First-principles data

Task: estimate the DFT (r2SCAN) result for V_O+H near the interface of the Hf<sub>0.5</sub>Zr<sub>0.5</sub>O<sub>2</sub>/SiO<sub>2</sub>/Si(001) stack (0.1 Å into the amorphous SiO2 from interface 2, the first interface of SiO2 with Hf0.5Zr0.5O2) (remark: one site in one model; not checked against measurements).
Answer: passivation energy E<sub>pass</sub> vs. molecular H<sub>2</sub> (E<sub>F</sub> = E<sub>v</sub> + E<sub>g</sub>/2 of Si, exothermic if negative) -1.03 eV

Q: What does DFT (r2SCAN) give for Ge substituting for Sb at the Ga core of a 30° Shockley partial in cubic GaSb (gallium antimonide) (space group #216) (Burgers vector 1/6⟨112⟩, line along ⟨110⟩, glide plane (111), core structure: glide set, with its core atoms paired along the line, one defect per 17.3 Å of line)?
A: The d<sub>NN</sub>(Ge) at the dislocation core, q = -1 is 2.42 Å, the Löwdin charge on Ge at the dislocation core in charge state -1 is -0.11 e, the distance from the dislocation core center to the most stable site, q = -1 is 6.8 Å and the excess Voronoi volume of its most stable site in the clean dislocation core, for charge state -1 is -2.5 %.

Task: estimate the r²SCAN on HSE06 geometries result for a complex of a C-on-O substitution and a Nb-on-Zr substitution in m-zirconia (charge 0, spin 1/2, on the O site with 4 Zr at a mean 2.21 Å, about C1 symmetry, nucleus: O with 1 Nb at 2.03 Å and 2 Zr at 2.10 to 2.16 Å, 2.74 Å from the atom with the most spin) (remark: this charge is never the stable one; in a test radical the isotropic part was over 25% off the all-electron value).
Answer: isotropic ¹⁷O HFCC -7.20 MHz and anisotropic part b of the ¹⁷O hyperfine interaction (A∥ = a<sub>iso</sub> + 2b) -3.04 MHz

Q: What does DFT (LDA) give for a one-layer AgScP<sub>2</sub>S<sub>6</sub> sheet adopting the CuInP<sub>2</sub>S<sub>6</sub> structure (P up, relaxed from a polar starting geometry) (remark: not checked against measurements; it has no polar well)?
A: The a is 6.036 Å, the thickness measured from the bottom atomic plane to the top atomic plane is 3.32 Å and the voltage of the top-side vacuum with respect to the bottom-side vacuum is 0.001 V.

Q: What does hybrid DFT (HSE06) give for a Ga dangling bond (backed by three N) with added SH near the interface of Al2SiO5 on GaN(0001) (Ga-face GaN(0001)/Al<sub>2</sub>SiO<sub>5</sub>, interface no. 1, 0.8 Å on the GaN side) (remark: one site in one model; its depth differs with its charge)?
A: The net spin polarization N↑ − N↓ in charge state +1 is 1 μB and the Hirshfeld spin moment of the S atom carrying the most spin, charge state +1 is 0.54 μB.

Task: estimate the r²SCAN ΔSCF result for a complex of a Ta-on-W substitution and a S vacancy defect in 2H-tungsten disulfide (2H polytype, at the measured lattice, charge -1, atom: S with 2 W at 2.38 Å and 1 Ta at 2.41 Å, 2.4 Å from the defect) (remark: such values missed their lab check, which had only other elements).
Answer: S 2p binding energy shift with respect to the pristine bulk -0.82 eV, S 2p initial-state CLS vs. defect-free bulk -0.86 eV and final-state relaxation contribution to the S 2p BE shift from the perfect-lattice value 0.04 eV

Task: estimate the rev-vdW-DF2 result for Ni(CH3CH(CH3)NC(CH3)NC(CH3)CH3) adsorbed on Al-terminated NiAl(100).
Answer: q<sub>Bader</sub>(ads) -2.75 e, adsorption-induced work function shift Δφ for a surface area of 1.49 nm² per adsorbate -0.65 eV and top harmonic vibrational frequency of the adsorbed species 3137 cm⁻¹

Q: What does B3LYP-D4/C-PCM with 12 explicit outer waters give for [Co(C<sub>3</sub>H<sub>4</sub>N<sub>2</sub>)(OH)(H<sub>2</sub>O)<sub>4</sub>]²⁺ dissolved in water (octahedral, singlet, ligand bound by 1 ring N, protonated at ring N; ligand, in any protonation state: imidazole)?
A: The mean cobalt–ring nitrogen bond length is 1.908 Å, the mean cobalt–oxygen distance for coordinated OH⁻ is 1.884 Å, the mean Co–O(water) bond distance is 1.946 Å, the no. of H-bonds donated to outer H₂O is 9 and the number of hydrogen bonds accepted from outer-sphere water molecules is 3.

Q: What does rev-vdW-DF2 give for HCOOH adsorbed on the Mo(110) surface precovered with 6.2 × 10^14 O atoms/cm² (slab area 1.12 × 10⁻¹⁴ cm² per cell) (remark: this method missed its lab check on clean surfaces)?
A: The adsorption energy difference from the bare surface (positive if weaker) is 0.39 eV.

Task: estimate the RPBE on rescaled r²SCAN geometries result for interstitial Cl diffusion in hexagonal TaSi<sub>2</sub> (tantalum disilicide) (space group #180) (remark: not checked against measurements).
Answer: energy barrier to diffusion parallel to the (001) plane uncorrected for zero-point vibrations 0.82 eV and ZPE-corrected (001) in-plane migration barrier (ZPE from r2SCAN) 0.79 eV

Q: What does ωB97M-V/C-PCM//B3LYP-D4 give for H<sub>3</sub>PO<sub>4</sub>-assisted hydrolysis of the Si–N bond in the silicon nitride cluster model Si(NH<sub>2</sub>)(OH)<sub>2</sub>-NHSiH<sub>3</sub> in aqueous solution (extra explicit waters: 3, etchant: 1 M, mechanism: associative) (remark: this method missed its lab check; the change with temperature is unreliable; another of the molecules may react from a side branch more easily; ωB97M-V's Si-N barriers are far below those from measured etch rates)?
A: The log10 of the Eyring rate constant per bond (s⁻¹) at 80 °C and 1 M etchant is 8.4.

Task: estimate the r²SCAN+rVV10 result for the band of the antisymmetric C-H stretch of CH2 bonded to two C (mixed with the symmetric C-H stretch of CH3 bonded to C; one mode per cell) at the reacting site after the step O-H* + Ru(EtCp)2 → O-Ru(EtCp)* + EtCpH on hydroxylated α-Al2O3(0001), with 15.3 bridging OH per nm² (1.4 nm² cell) (remark: the product may have lower forms).
Answer: average interatomic distance in the bonds that stretch 1.099 Å, interatomic force constant along the bond axis, from the Cartesian Hessian 28.0 eV/Å² and share of the assigned vibration in the band 59 %

Q: What does hybrid DFT (HSE06) give for a complex of an Al-on-Ti substitution and a Mg-on-Ti substitution in rutile titanium dioxide (charge 0, spin 1/2, about C1 symmetry, nucleus: O with 1 O at 1.33 Å, 1 Al at 1.94 Å, 1 Mg at 2.29 Å and 1 Ti at 2.63 Å, 1.33 Å from the atom with the most spin) (remark: a lower, rearranged state exists; the sign means little, as η is near 1)?
A: The ¹⁷O NQCC is -14.9 MHz and the EFG asymmetry parameter η is 0.90.

Task: estimate the HSE06 on r²SCAN geometries result for a Ga atom (neighbours O at 1.83, 1.88, 1.89 and 1.91 Å; nearest metal Ga at 3.00 Å; 2.52 Å from the defect) at an O vacancy (charge +2; the missing O was bonded to 3 Ga; nearest metals Ga at 2.2 Å, Ga at 2.5 Å, Ga at 2.6 Å, Ga at 3.1 Å and Zn at 3.1 Å) in amorphous Ga-Zn oxide (Ga:Zn = 5:1) (remark: such values missed their lab check; a learned potential made the glass).
Answer: ⁷¹Ga NMR quadrupolar coupling parameter C_Q 60.7 MHz and EFG asymmetry parameter η 0.13

Task: estimate the LAK with a full core hole on r²SCAN geometries result for an O atom (neighbours Ga at 1.82 Å (which has 4 O), Zn at 1.95 Å (4 O), Zn at 1.96 Å (4 O)) in amorphous oxide of Ga and Zn in the atomic ratio 1:2 (no defects, quench #5, broadening = 1 eV, energy calibrated to expt. ZnO peak) (remark: not checked against measurements; a learned potential made the glass).
Answer: O K-edge absorption cross section at the 1st of 2 peaks 1.18 Mb and absolute height of the 2nd of 2 peaks in the oxygen K-edge absorption spectrum 0.48 Mb

Q: What does DFT (r2SCAN) give for a Zn atom (bonded to 5 O; 3.45 Å from the defect) at an O vacancy holding two H (charge 0; as two H on metals; the missing O was bonded to 1 Ga and 3 Zn; nearest metals Ga at 1.6 Å, Zn at 2.1 Å, Zn at 2.2 Å, Zn at 3.0 Å and Zn at 3.5 Å) in amorphous oxide of Ga and Zn in the atomic ratio 1:5 (remark: such values missed their lab check; a learned potential made the glass; includes a lasting rearrangement of the glass)?
A: The ⁶⁷Zn NQCC (C_Q) is -9.9 MHz and the EFG asymmetry parameter η is 0.89.